compound	space group	case	theory	remark	result
SrTaNO2	Pm	neutral Ta vacancy (V_Ta) (next to 3 N and 3 O), 30-atom host supercell	r²SCAN	-	average nearest-neighbor outward relaxation at the defect site 0.139 Å; largest displacement of a host atom 2.534 Å
Ti2ZrMoTe8	P2/m	ultrathin sheet, 1 monolayer	HSE	not the ground state; doubtful	spin polarisation near the Fermi level 54.91 %
K2NaSbCl6	R3	neutral Sb-on-Cl antisite defect (Sb_Cl) (site 1 of 2), 30-atom host supercell	DFT-LDA	-	theoretical widest gap in the density of states around EF 1.020 eV; theoretical energy gap between occupied and unoccupied states 1.020 eV
PrZnSbO	P4/nmm	-	HSE	-	maximum site-projected spin moment 1.893 Bohr magnetons
Sc5In2Al	I4/mmm	(100) surface plane, 11.1 Å thick layer	r²SCAN+D3(BJ)-ATM	-	theoretical energy band gap 0.00 eV
ordered In0.375Ga0.125Al0.5N	Cm	neutral Al-on-In antisite defect (Al_In) (site 3 of 3), 32-atom host supercell	RS-DDH	-	theoretical widest gap in the density of states around EF 2.978 eV; theoretical energy gap between occupied and unoccupied states 2.978 eV
Y3RhGa3Sn2	P-62m	(10-10) surface plane, 18.6 Å thick layer	r²SCAN	-	⟨dNN⟩ 2.762 Å; slab thickness d between the centres of the outermost atoms 17.06 Å; minimum distance between any two atoms 2.584 Å
ordered Hf0.5Zr0.5Se1.5Te0.5	P-3m1	neutral Zr vacancy (V_Zr), 36-atom host supercell	r²SCAN+D3(BJ)	-	average nearest-neighbor outward relaxation at the defect site 0.338 Å; largest displacement of a host atom 0.835 Å